Simulation summary

According to HSE12, AlLa₂Pt (R3m) has a N(E) within ~0.2 eV of EF of 0.700 states/eV per atom and an average vF of 3.713 10⁵ m/s.

At the hybrid DFT (HSE06) level, the (100) surface of FePd3 (I4/mmm) (3.8 Å film) shows a N(E) within ~0.2 eV of EF of 0.343 states/eV per atom, a spin polarization near EF of -33.82 % and a largest single-site spin moment (m_max) of 3.791 Bohr magnetons.

At the DFT (r2SCAN) level, a (001) film of Ti2Nb (about 13 Å thick, with Hf for the outermost Ti) shows a N(E) within ~0.2 eV of EF of 1.618 states/eV per atom.

At the optPBE-vdW level, GaNiPt (C2/m) shows a N(E) within ~0.2 eV of EF of 0.432 states/eV per atom.

According to MGGAC, the AgBa₄Ge (001) surface (C2/c) (9.2 Å slab) has a N(E) within ~0.2 eV of EF of 0.922 states/eV per atom.

According to DFT (r2SCAN), the (101) surface of Co2Pt3Cu (P4/mmm) (7.8 Å film) has a N(E) within ~0.2 eV of EF of 0.754 states/eV per atom, a spin polarization near EF of -45.82 % and a largest single-site spin moment (m_max) of 2.243 Bohr magnetons.

At the DFT (r2SCAN) level, the (110) surface of Ti5Mo (P-1) (7.9 Å film) shows a N(E) within ~0.2 eV of EF of 1.466 states/eV per atom.

At the hybrid DFT (HSE06) level, the Pd₇Pt₂ (11-20) surface (P-31m) (7.1 Å slab) shows a N(E) within ~0.2 eV of EF of 1.040 states/eV per atom.